Computed values

PdPt2Si4 in R-3m, #166, (10-11) slab, slab thickness = 9.9 Å
functional: MACE-MPA-0 (machine-learned potential)
surface energy: 1.0 J m⁻²

MoCr3B4 in Cm, #8
functional: RPA@r2SCAN
E_form: -0.5 eV per atom

K2NaTa3O9 in P-3m1
functional: DFT-HSE06
calculated widest DOS gap near the Fermi level EF: 3.619 eV
calculated E_gap (HOMO-LUMO): 3.619 eV

LiNbO3-type ZnTiO3 in R3c, Pb substituting for Ti, 1 in 8
functional: DFT-r2SCAN
substitution energy E_sub: 7.5 eV

Ba2Se3 in Cmc21, #36, (010) slab, slab thickness = 4.4 Å
functional: DFT-PBEsol
calculated lowest direct bandgap: 1.869 eV

Ba3GeO in Pnma, #62
functional: SOGGA
remark: doubtful: it includes the strain energy of another functional's geometry
E_form: -1.4 eV per atom

CaOCl, neutral vacant Cl site (Va_Cl) in a sheet, 24-atom simulation cell
functional: DFT-HSE06
vertical distance between the top and bottom atoms: 5.886 Å
average displacement of first-nearest-neighbor atoms away from the defect site: 0.177 Å
maximum displacement of a host atom from its unrelaxed position: 0.443 Å

Cs2AgCuBr6 in I4/mmm, (100) surface, 11.1 Å film
functional: DFT-HSE06
surface energy: 0.1 J m⁻²

In6AuPd5 in P2/m, #10, neutral Au on the Pd site (Au_Pd) (site 1 of 3), 24-atom supercell, referenced to the pure elements
functional: DFT-PBEsol
formation energy E_f: 0.9 eV

MnCu2SiSe4 in I-42m, #121
functional: DFT-HSE06
calculated widest DOS gap near the Fermi level EF: 1.843 eV
calculated E_gap (HOMO-LUMO): 1.843 eV
maximum site-projected spin moment: 4.478 μ_B

ZnBaO2 in Pnma, #62, (100) slab, slab thickness = 14.9 Å
functional: DFT-r2SCAN
surface energy: 1.1 J m⁻²

Ir3W, (100)-cut slab, film thickness ca. 9 Å, {0001} surface in the underlying hexagonal setting, Rh substitution at the outermost Ir positions
functional: HISS
electron work function: 5.2 eV

Li8TeS3 in Pm-3m, #221
functional: PET-OMat-S (machine-learned potential)
polycrystalline shear wave velocity: 3.418 km s⁻¹
θD^el: 434.2 K

ScLa2 in R32, #155, (10-10) slab, slab thickness = 3.6 Å
functional: DFT (LDA)
calculated E_gap: 0.0 eV

andalusite (Al2SiO5), substitutional Hg on the Al site (Hg_Al) (5-fold site), 1/8 substitution
functional: MACE-MPA-0 (machine-learned potential)
substitution energy E_sub: 8.9 eV

KRbSe5 in Cm, #8, (010) slab, slab thickness = 8.4 Å
functional: HLE16
CBM depth below vacuum: 4.3 eV